optB86b-vdW predicts that TaCo4Si5 (P4/mmm) has a calculated bandgap of 0.00 eV.
DD-r²SCANH gives InHgBr4 (P-1) (lattice parameters set to HgGaBr4 values) a calculated smallest direct gap of 4.136 eV.
r2SCAN gives W2VHfO10 (Cm) a total magnetic moment per atom of 0.05 μB/atom.
HSE06 predicts that boron monoselenide (BSe) (Fmm2) has a calculated smallest direct gap of 3.935 eV and a median of the optical transition energies of 7.156 eV.